Sr4TeSeH4 in P2/m
functional: BEEF-vdW
remark: doubtful: it includes the strain energy of another functional's geometry
energy of mixing from Sr2TeH2 and Sr2SeH2 in the I4/mmm structure: 9.221 meV/atom